DFT results

GAM run on Sb1 Zr2 in I4/mmm, tetragonal, neutral Zr monovacancy (V(Zr)) (8-fold site), 30 atoms per supercell finished: N(E) within ~0.4 eV of E_F = 0.772 states/eV per atom
HSE06 run on SnSbAs2 in R3m, Cd substituting for Sb, 1 in 7 (remark: doubtful: the average over energy may be far from the value at the Fermi level itself, and can even change the other way) finished: N(E) within ~0.4 eV of E_F = 0.325 states/eV per atom
SOGGA run on δ-Pd2Al3 in P-3m1, trigonal finished: N(E) within ~0.4 eV of E_F = 0.239 states/eV per atom
r²SCAN-L run on Al3 Mo4 in I4/mmm, tetragonal, neutral Mo monovacancy (V(Mo)) (next to 5 Al and 9 Mo), 35 atoms per supercell finished: N(E) within ~0.4 eV of E_F = 0.500 states/eV per atom
LDA run on Cu4 Ge1 P3 Sr2 in P-4m2, tetragonal, P-site Sb (Sb(P)) (4-fold site), 1/12 substitution finished: N(E) within ~0.4 eV of E_F = 0.296 states/eV per atom
r²SCAN run on O2 Sc5 in C2/c, monoclinic finished: N(E) within ~0.4 eV of E_F = 0.992 states/eV per atom
LDA run on Al1 Co1 Ir1 Mn1 in F-43m, cubic, neutral Al monovacancy (V(Al)), 32 atoms per supercell finished: N(E) within ~0.4 eV of E_F = 0.811 states/eV per atom, spin polarization near E_F = 66.67 %, net spin magnetisation per cell = 29.44 Bohr magnetons, highest spin moment of any atom = 2.824 Bohr magnetons
HSE06+D3(BJ) run on NbSn4S8Se2 in P-3m1 finished: N(E) within ~0.4 eV of E_F = 0.124 states/eV per atom
r²SCAN run on N2 Ti5 in P-1, triclinic, neutral Ti monovacancy (V(Ti)) (site 1 of 3), 28 atoms per supercell finished: N(E) within ~0.4 eV of E_F = 0.752 states/eV per atom
BEEF-vdW run on LaFe4Cu3O12 in Im-3, neutral Cu-on-Fe antisite, 40-atom cell finished: N(E) within ~0.4 eV of E_F = 0.426 states/eV per atom, highest spin moment of any atom = 3.342 Bohr magnetons
HSE06 run on Ag1 Cu1 Ni1 Sn1 in P2_1/m, monoclinic finished: N(E) within ~0.4 eV of E_F = 0.266 states/eV per atom
r²SCAN run on B4 Co1 Fe7 in Amm2, orthorhombic finished: N(E) within ~0.4 eV of E_F = 0.482 states/eV per atom, spin polarization near E_F = -47.22 %, highest spin moment of any atom = 2.662 Bohr magnetons
BEEF-vdW run on Cd1 O8 Sn7 in P4mm, tetragonal, Sn-site Sb (Sb(Sn)) (site 1 of 7), 1/14 substitution finished: N(E) within ~0.4 eV of E_F = 0.136 states/eV per atom
rVV10 run on Pt3 S8 Ti1 in P-3m1, trigonal, neutral Ti monovacancy (V(Ti)), 48 atoms per supercell finished: N(E) within ~0.4 eV of E_F = 0.272 states/eV per atom
GFN1-xTB (tight binding) run on C4 Ge3 Si6 Sn1 in P1, triclinic finished: N(E) within ~0.4 eV of E_F = 0.095 states/eV per atom
r²SCAN run on Mo2 Ru5 W1 in Fmm2, orthorhombic finished: N(E) within ~0.4 eV of E_F = 0.801 states/eV per atom
HSE06 run on Se7 Ta2 Te1 W2 in Pm, monoclinic, neutral Se self-interstitial (Se(i)), 24 atoms per supercell finished: N(E) within ~0.4 eV of E_F = 0.244 states/eV per atom
MS0 run on TaNbW2 in F-43m, Ti substituting for Nb, 1 in 8 finished: N(E) within ~0.4 eV of E_F = 0.738 states/eV per atom
GFN1-xTB (tight binding) run on C2 Ge7 Sn1 in I-4m2, tetragonal, neutral C-on-Ge antisite (C(Ge)) (site 4 of 4), 50 atoms per supercell finished: N(E) within ~0.4 eV of E_F = 0.257 states/eV per atom
r²SCAN run on Ca1 Nb1 O7 Si2 in C2, monoclinic, neutral Si monovacancy (V(Si)), 33 atoms per supercell finished: N(E) within ~0.4 eV of E_F = 0.320 states/eV per atom
vdW-DF-cx run on Ba2 Ni1 P1 in R3m, rhombohedral, Ba-site Sr (Sr(Ba)) (site 2 of 2), 1/14 substitution finished: N(E) within ~0.4 eV of E_F = 0.605 states/eV per atom
r²SCAN run on Rh3 Sc2 Sn2 in R3m, rhombohedral, Sn-site Bi (Bi(Sn)) (11-fold site), 1/8 substitution finished: N(E) within ~0.4 eV of E_F = 0.327 states/eV per atom
PBEsol run on C3 Si5 in P3m1, trigonal, neutral C self-interstitial (C(i)), 32 atoms per supercell finished: N(E) within ~0.4 eV of E_F = 0.144 states/eV per atom
PBEsol run on Fe3 O3 S2 Sr2 in Pbam, orthorhombic, neutral O monovacancy (V(O)) (6-fold site), 40 atoms per supercell finished: N(E) within ~0.4 eV of E_F = 0.549 states/eV per atom, spin polarization near E_F = -48.82 %, net spin magnetisation per cell = 41.6 Bohr magnetons, highest spin moment of any atom = 3.086 Bohr magnetons